Simulation summary

We ran revPBE+D3(BJ) on a selenium-for-phosphorus substitution (SeP) in tetragonal AlGaP$_{2}$ (space group P$\bar{4}$m2) (1 in 16) (remark: doubtful: it includes the strain energy of another functional's geometry) and found that its substitutional energy is 0.63 eV.
When an antimony-for-tellurium substitution (SbTe) in zinc-blende HgTe (1 in 16) is calculated with rev-vdW-DF2, the substitutional energy is 0.94 eV.
We ran r2SCAN on a strontium-for-barium substitution (SrBa) in trigonal BaSb$_{2}$O$_{6}$ (space group P$\bar{3}$1m) (1 in 6) and found that its substitutional energy is 0.13 eV.
When an oxygen-for-nitrogen substitution (ON) (site 3 of 4) in monoclinic Ge$_{2}$SiN$_{4}$ (space group P2$_{1}$/m) (1 in 16) is calculated with PBE, the substitutional energy is -0.28 eV.
When an iron-for-rhenium substitution (FeRe) in tetragonal Re$_{2}$B (space group I4/mcm) (1 in 16) is calculated with PBEsol (remark: doubtful: it includes the strain energy of another functional's geometry), the substitutional energy is -0.03 eV.
We ran MACE-MPA-0 (machine-learned potential) on a tin-for-scandium substitution (SnSc) (12-fold site) in monoclinic ScBAs$_{2}$ (space group Cm) (1 in 9) and found that its substitutional energy is 2.64 eV.
When a bromine-for-selenium substitution (BrSe) in pyrite-type OsSe$_{2}$ (1 in 16) is calculated with MACE-MPA-0 (machine-learned potential), the substitutional energy is 0.95 eV.
When a bismuth-for-magnesium substitution (BiMg) in cubic MgO (space group Fm$\bar{3}$m) (1 in 16) is calculated with PBEsol, the substitutional energy is 8.73 eV.
When a palladium-for-titanium substitution (PdTi) in orthorhombic TiO$_{2}$ (space group Pnma) (1 in 8) is calculated with WC (remark: doubtful: it includes the strain energy of another functional's geometry), the substitutional energy is 10.18 eV.
We ran PBE on an aluminum-for-silicon substitution (AlSi) (site 3 of 4) in monoclinic SnGe$_{2}$Si$_{2}$ (space group Cm) (1 in 12) and found that its substitutional energy is -0.11 eV.
When a silver-for-titanium substitution (AgTi) in orthorhombic HfTiSi$_{2}$ (space group Pmc2$_{1}$) (1 in 8) is calculated with PBE, the substitutional energy is 3.06 eV.
We ran r2SCAN on an arsenic-for-carbon substitution (AsC) (site 1 of 3) in monoclinic Ti$_{6}$C$_{5}$N (space group C2/m) (1 in 15) and found that its substitutional energy is 2.82 eV.